{"compound": "NiO₂ (nickel dioxide)", "space_group": "Pnma", "system": "temperature: 300", "method": "r²SCAN+U", "largest principal value of the r2SCAN+U BTE lattice thermal conductivity tensor at 300 K [W m⁻¹ K⁻¹]": 143.86, "κ_l,avg (300 K, isotopically pure, BTE, r²SCAN+U) [W m⁻¹ K⁻¹]": 84.98, "4-phonon to total scattering rate ratio τ_4ph⁻¹/τ_tot⁻¹ for heat-carrying modes (phonon BTE, r2SCAN+U, 300 K) [%]": 1.9, "MFP above which phonons contribute half of κ_L at 300 K from the Boltzmann transport equation with r²SCAN+U [nm]": 109.3, "BTE-calculated LTC along the a axis at 300 K using r2SCAN+U [W m⁻¹ K⁻¹]": 32.94, "b-axis lattice thermal conductivity κ_l at T = 300 K from Boltzmann transport theory at the r²SCAN+U level [W m⁻¹ K⁻¹]": 59.09}
{"compound": "BaLu2MnO5", "space_group": "Pnma", "system": "temperature: 300", "method": "r²SCAN+U", "remark": "without scattering by spins", "largest principal value of the r2SCAN+U BTE lattice thermal conductivity tensor at 300 K [W m⁻¹ K⁻¹]": 4.25, "κ_l,avg (300 K, isotopically pure, BTE, r²SCAN+U) [W m⁻¹ K⁻¹]": 3.67, "BTE-calculated LTC along the a axis at 300 K using r2SCAN+U [W m⁻¹ K⁻¹]": 3.36, "b-axis lattice thermal conductivity κ_l at T = 300 K from Boltzmann transport theory at the r²SCAN+U level [W m⁻¹ K⁻¹]": 4.25, "phonon thermal conductivity in the c direction at 300 K from the BTE with r2SCAN+U force constants [W m⁻¹ K⁻¹]": 3.35}
{"compound": "VLi₃Cs₂O₄", "space_group": "Ibam", "system": "temperature: 300", "method": "r²SCAN+U", "remark": "without scattering by spins", "largest principal value of the r2SCAN+U BTE lattice thermal conductivity tensor at 300 K [W m⁻¹ K⁻¹]": 3.44, "κ_l,avg (300 K, isotopically pure, BTE, r²SCAN+U) [W m⁻¹ K⁻¹]": 2.32, "BTE-calculated LTC along the a axis at 300 K using r2SCAN+U [W m⁻¹ K⁻¹]": 3.44, "b-axis lattice thermal conductivity κ_l at T = 300 K from Boltzmann transport theory at the r²SCAN+U level [W m⁻¹ K⁻¹]": 2.88, "phonon thermal conductivity in the c direction at 300 K from the BTE with r2SCAN+U force constants [W m⁻¹ K⁻¹]": 0.61}
{"compound": "NiKO₂", "space_group": "C2/m", "system": "temperature: 300", "method": "r²SCAN+U", "remark": "without scattering by spins", "largest principal value of the r2SCAN+U BTE lattice thermal conductivity tensor at 300 K [W m⁻¹ K⁻¹]": 12.43, "κ_l,avg (300 K, isotopically pure, BTE, r²SCAN+U) [W m⁻¹ K⁻¹]": 5.89, "BTE-calculated LTC along the a axis at 300 K using r2SCAN+U [W m⁻¹ K⁻¹]": 3.22, "b-axis lattice thermal conductivity κ_l at T = 300 K from Boltzmann transport theory at the r²SCAN+U level [W m⁻¹ K⁻¹]": 1.59, "phonon thermal conductivity in the c direction at 300 K from the BTE with r2SCAN+U force constants [W m⁻¹ K⁻¹]": 12.42}
{"compound": "V₃Ni₂BiAg₂O₁₂", "space_group": "I4₁/acd", "system": "temperature: 300", "method": "r²SCAN+U", "remark": "without scattering by spins", "largest principal value of the r2SCAN+U BTE lattice thermal conductivity tensor at 300 K [W m⁻¹ K⁻¹]": 1.09, "κ_l,avg (300 K, isotopically pure, BTE, r²SCAN+U) [W m⁻¹ K⁻¹]": 1.08, "BTE-calculated LTC along the a axis at 300 K using r2SCAN+U [W m⁻¹ K⁻¹]": 1.09, "b-axis lattice thermal conductivity κ_l at T = 300 K from Boltzmann transport theory at the r²SCAN+U level [W m⁻¹ K⁻¹]": 1.09, "phonon thermal conductivity in the c direction at 300 K from the BTE with r2SCAN+U force constants [W m⁻¹ K⁻¹]": 1.06}
{"compound": "InMoO3", "space_group": "R3c", "system": "temperature: 300", "method": "r²SCAN+U", "remark": "without scattering by spins", "largest principal value of the r2SCAN+U BTE lattice thermal conductivity tensor at 300 K [W m⁻¹ K⁻¹]": 19.29, "κ_l,avg (300 K, isotopically pure, BTE, r²SCAN+U) [W m⁻¹ K⁻¹]": 19.58, "BTE-calculated LTC along the a axis at 300 K using r2SCAN+U [W m⁻¹ K⁻¹]": 19.29, "b-axis lattice thermal conductivity κ_l at T = 300 K from Boltzmann transport theory at the r²SCAN+U level [W m⁻¹ K⁻¹]": 19.29, "phonon thermal conductivity in the c direction at 300 K from the BTE with r2SCAN+U force constants [W m⁻¹ K⁻¹]": 19.21}
{"compound": "VO (vanadium monoxide)", "space_group": "P6₃/mmc", "system": "temperature: 300", "method": "r²SCAN+U", "remark": "without scattering by spins", "largest principal value of the r2SCAN+U BTE lattice thermal conductivity tensor at 300 K [W m⁻¹ K⁻¹]": 60.87, "κ_l,avg (300 K, isotopically pure, BTE, r²SCAN+U) [W m⁻¹ K⁻¹]": 57.53, "BTE-calculated LTC along the a axis at 300 K using r2SCAN+U [W m⁻¹ K⁻¹]": 55.81, "b-axis lattice thermal conductivity κ_l at T = 300 K from Boltzmann transport theory at the r²SCAN+U level [W m⁻¹ K⁻¹]": 55.81, "phonon thermal conductivity in the c direction at 300 K from the BTE with r2SCAN+U force constants [W m⁻¹ K⁻¹]": 60.87}
{"compound": "Ti5V2O13", "space_group": "P-1", "system": "temperature: 300", "method": "r²SCAN+U", "remark": "without scattering by spins", "largest principal value of the r2SCAN+U BTE lattice thermal conductivity tensor at 300 K [W m⁻¹ K⁻¹]": 5.43, "κ_l,avg (300 K, isotopically pure, BTE, r²SCAN+U) [W m⁻¹ K⁻¹]": 4.70, "BTE-calculated LTC along the a axis at 300 K using r2SCAN+U [W m⁻¹ K⁻¹]": 4.90, "b-axis lattice thermal conductivity κ_l at T = 300 K from Boltzmann transport theory at the r²SCAN+U level [W m⁻¹ K⁻¹]": 4.89, "phonon thermal conductivity in the c direction at 300 K from the BTE with r2SCAN+U force constants [W m⁻¹ K⁻¹]": 4.09}